r2SCAN meta-GGA run on RhAlF6 in #148, absolute temperature 300 K finished: phonon thermal conductivity in the a direction inside one 100 nm grain = 11 W m⁻¹ K⁻¹, b-axis κph within one 100 nm crystallite = 11 W m⁻¹ K⁻¹, phonon thermal conductivity in the c direction inside one 100 nm grain = 15 W m⁻¹ K⁻¹
r2SCAN meta-GGA run on Y6S5 in #12 finished: electron-phonon resistivity at 300 K = 58.0 μΩ-cm
r2SCAN+SOC run on PdK2C2 in #164, hole transport finished: thermoelectric power at 300 K and a carrier density of 1e+18 cm⁻³ = 718 μV/K, thermoelectric power at 300 K and a carrier density of 1e+19 cm⁻³ = 520 μV/K, thermoelectric power at 300 K and a carrier density of 1e+20 cm⁻³ = 321 μV/K, thermoelectric power at 300 K and a carrier density of 1e+21 cm⁻³ = 120 μV/K
r2SCAN+SOC run on SrGeV2O8 in #15, n-type conduction finished: thermoelectric power at 900 K and a carrier density of 1e+18 cm⁻³ = -804 μV/K, thermoelectric power at 900 K and a carrier density of 1e+19 cm⁻³ = -605 μV/K, thermoelectric power at 900 K and a carrier density of 1e+20 cm⁻³ = -406 μV/K, thermoelectric power at 900 K and a carrier density of 1e+21 cm⁻³ = -204 μV/K
r2SCAN meta-GGA run on La4MgSi3O13 in P63 finished: per-axis rms displacement of La atoms from equilibrium at 0 K = 0.033 Å, per-axis rms displacement of Mg atoms from equilibrium at 0 K = 0.056 Å, per-axis rms displacement of Si atoms from equilibrium at 0 K = 0.041 Å, per-axis rms displacement of O atoms from equilibrium at 0 K = 0.059 Å
r2SCAN+SOC run on Sr2Zn3P2O14Te2 in #14, n-type conduction finished: largest ratio of power factor to scattering time at 300 K = 4.8 ×10¹⁰ W/(m K² s), largest ratio of power factor to scattering time at 600 K = 11 ×10¹⁰ W/(m K² s), largest ratio of power factor to scattering time at 900 K = 14 ×10¹⁰ W/(m K² s)
r2SCAN+U run on GaInNiF6 in #149 finished: ΔE_hull = 99 meV per atom, D_calc = 4.19 g/cm³
r2SCAN+rVV10 run on BiMg2CaAs in #156, absolute temperature 300 K finished: frequency at which the normalised accumulated lattice thermal conductivity for 100 nm crystallites reaches 50% = 52 1/cm, frequency at which the normalised accumulated lattice thermal conductivity for 100 nm crystallites reaches 90% = 127 1/cm
r2SCAN meta-GGA run on LiNbO3-type OsLiO3 in #161 finished: vibrational free energy at 50 K = 72 meV per atom, vibrational free energy at 100 K = 71 meV per atom, vibrational free energy at 200 K = 64 meV per atom, vibrational free energy at 298 K = 50 meV per atom, vibrational free energy at 600 K = -27 meV per atom, vibrational free energy at 1000 K = -184 meV per atom
HSE06+SOC run on Sr2(CN2)F2 in P-3m1, electrons finished: thermoelectric power at 300 K and a carrier density of 1e+18 cm⁻³ = -434 μV/K, thermoelectric power at 300 K and a carrier density of 1e+19 cm⁻³ = -241 μV/K, thermoelectric power at 300 K and a carrier density of 1e+20 cm⁻³ = -85 μV/K, thermoelectric power at 300 K and a carrier density of 1e+21 cm⁻³ = -19 μV/K
HSE06 hybrid DFT run on rock-salt ErAs, n-type conduction finished: thermoelectric power at 900 K and a carrier density of 1e+18 cm⁻³ = -14 μV/K, thermoelectric power at 900 K and a carrier density of 1e+19 cm⁻³ = -15 μV/K, thermoelectric power at 900 K and a carrier density of 1e+20 cm⁻³ = -18 μV/K, thermoelectric power at 900 K and a carrier density of 1e+21 cm⁻³ = -37 μV/K
r2SCAN meta-GGA run on BaSiP2O8 in #12 finished: O rms displacement ⟨u²⟩^(1/2) per Cartesian component at 0 K = 5.5 pm, O rms displacement ⟨u²⟩^(1/2) per Cartesian component at 300 K = 8.6 pm, Si rms displacement ⟨u²⟩^(1/2) per Cartesian component at 0 K = 4.0 pm, Si rms displacement ⟨u²⟩^(1/2) per Cartesian component at 300 K = 6.3 pm, P rms displacement ⟨u²⟩^(1/2) per Cartesian component at 0 K = 3.8 pm, P rms displacement ⟨u²⟩^(1/2) per Cartesian component at 300 K = 6.1 pm
r2SCAN meta-GGA run on In2Zn5S8 in #119, absolute temperature 300 K finished: upper cut-off frequency enclosing 50% of the integrated spectral thermal conductivity κ(ω) = 43 1/cm, upper cut-off frequency enclosing 90% of the integrated spectral thermal conductivity κ(ω) = 70 1/cm
r2SCAN meta-GGA run on SrPO3F in #14 finished: gravimetric heat capacity at constant volume (298 K) = 0.567 J g⁻¹ K⁻¹
r2SCAN meta-GGA run on Cu3AsS4 in #215 finished: median phonon energy weighted by contribution to the resistivity at 77 K = 12 meV
r2SCAN meta-GGA run on Ba2ScO3F in I4mm finished: ΔE_hull = 0.0 meV per atom, cohesive energy = 6.05 eV/atom, D_calc = 5.52 g/cm³